Computed values

formula & space group & functional & remark & net magnetic moment μ [μ_B/atom] \\
\hline
AsSe3Sn4 & No. 166 & DFT-PBEsol & - & 0.00 \\
TlTaO3 & Pm-3m & r2SCANh & - & 0.00 \\
CsGaP2 & No. 14 & DFT-r2SCAN & - & 0.00 \\
O3Sn2 & No. 148 & r2SCAN+rVV10 & - & 0.00 \\
HfTe & No. 129 & r2SCAN+D4 & - & 0.00 \\
HfReTaW3 & No. 160 & DFT-r2SCAN & - & 0.00 \\
F9Fe2 & No. 155 & r2SCAN+U & the magnetic order is undecided & 0.64 \\
BaAuTiTaO6 & F-43m & DFT-HSE06 & - & 0.00 \\
B3Li2Mg & No. 194 & rev-vdW-DF2 & - & 0.00 \\
Bi2Ca2O12Ta2Ti & No. 1 & DFT-r2SCAN & - & 0.00 \\
orthorhombic Sb2Se3 & Pnma & rev-vdW-DF2 & - & 0.00 \\
Co7Fe8Pd & No. 221 & DFT-r2SCAN & - & 2.35 \\
CHf3N & No. 12 & DFT-r2SCAN & - & 0.00 \\
BrFNY2 & No. 164 & r2SCAN+D4 & - & 0.00 \\
GeMgN2 & No. 29 & DFT-r2SCAN & - & 0.00 \\
HgMg3Po4 & No. 215 & r2SCAN+rVV10 & - & 0.00 \\
TiNi11Be8 & P4/mmm & DFT-r2SCAN & - & 0.00 \\
Ag3Au3In & No. 44 & DFT-r2SCAN & - & 0.00 \\
CsI5Sr2 & No. 63 & HSEsol & - & 0.00 \\
Be2LaN2 & No. 127 & r2SCAN+rVV10 & - & 0.00 \\
Ta7Nb11Te24 & Pm & rev-vdW-DF2 & - & 0.00 \\
CI6La3 & No. 2 & r2SCANh & - & 0.00 \\
O3Tm2 & No. 167 & DFT-r2SCAN & 4f moments left out & 0.00 \\
BiMgSe2 & No. 166 & r2SCAN+rVV10 & - & 0.00 \\